DFT results

K2ZnGeTe4 (I-42m) was studied in r²SCAN+rVV10, where its enthalpy of formation equals -0.72 eV/atom.
Within HSE06+D3, BeGeP2 (I-42d) is found to have an enthalpy of formation of -0.34 eV/atom.
Zn2GeSiAs4 (I-4) was studied in HSE06, where its enthalpy of formation equals -0.25 eV/atom.
Y3Zn4Al7 (C2/m) was studied in r²SCAN, where its enthalpy of formation equals -0.45 eV/atom.
Within r²SCAN, TiMoB (Cmcm) is found to have an enthalpy of formation of -0.63 eV/atom.
Ca2In2O5 (Ima2) was studied in r²SCAN, where its enthalpy of formation equals -2.38 eV/atom.
Within r²SCAN+rVV10, half-Heusler TiPtGe (F-43m) is found to have an enthalpy of formation of -0.96 eV/atom.
Tl23AgMg4Cl32 (Cmmm) was studied in HSEsol, where its enthalpy of formation equals -1.20 eV/atom.
Within r²SCAN, ErTa3O9 (P21/m) is found to have an enthalpy of formation of -3.32 eV/atom.
Cd3O2Cl2 (P21/c) was studied in r²SCAN+rVV10, where its enthalpy of formation equals -1.36 eV/atom.
LaScCu2Si2 (P-3m1) was studied in r²SCAN, where its enthalpy of formation equals -0.69 eV/atom.
Within r²SCAN+U, PbNi7Ta16O48 (P-1) is found to have an enthalpy of formation of -2.77 eV/atom.
Ca2AgSi2 (C2/m) was studied in r²SCAN, where its enthalpy of formation equals -0.50 eV/atom.
Within r²SCAN+rVV10, Cu3PTe4 (I-42m) is found to have an enthalpy of formation of -0.02 eV/atom.
TiW23Rh48 (Pm) was studied in r²SCAN, where its enthalpy of formation equals -0.28 eV/atom.
Within r²SCAN, okayamalite (Ca2SiB2O7) is found to have an enthalpy of formation of -3.08 eV/atom.
Fe3B4 (Immm) was studied in r²SCAN, where its enthalpy of formation equals -0.15 eV/atom.
Within r²SCAN+rVV10, Pb31WSe32 (Fmm2) is found to have an enthalpy of formation of -0.61 eV/atom.
Within PBEsol, Sc3OsC4 (Immm) is found to have an enthalpy of formation of -0.51 eV/atom.
1T-Li2NiO2 was studied in r²SCANh, where its enthalpy of formation equals -1.79 eV/atom.
Zr2GeTe (R3m) was studied in r²SCAN+rVV10, where its enthalpy of formation equals -0.99 eV/atom.
Ag2CdSiSe2S2 (C2) was studied in HSE06, where its enthalpy of formation equals -0.52 eV/atom.
NbZn3Ga3 (R-3m) was studied in r²SCAN, where its enthalpy of formation equals -0.20 eV/atom.
UMg16Al12 (I-43m) was studied in r²SCAN, where its enthalpy of formation equals -0.04 eV/atom.
La8TiIr24Al15 (Cmm2) was studied in r²SCAN, where its enthalpy of formation equals -0.92 eV/atom.
In24GaAl7P32 (P-43m) was studied in r²SCANh, where its enthalpy of formation equals -0.48 eV/atom.
Within HSE06+D3, BaPbI4 (C2/m) is found to have an enthalpy of formation of -1.31 eV/atom.
Na2In2SiS6 (Cc) was studied in r²SCAN, where its enthalpy of formation equals -1.03 eV/atom.
Mg2CdS3 (Fdd2) was studied in r²SCAN, where its enthalpy of formation equals -1.37 eV/atom.
Y7V8SbO32 (I-4) was studied in r²SCANh, where its enthalpy of formation equals -3.12 eV/atom.
Within r²SCAN, PtAs (P63/mmc) is found to have an enthalpy of formation of -0.26 eV/atom.
Fe5Sn (C2/m) was studied in r²SCAN, where its enthalpy of formation equals 0.04 eV/atom.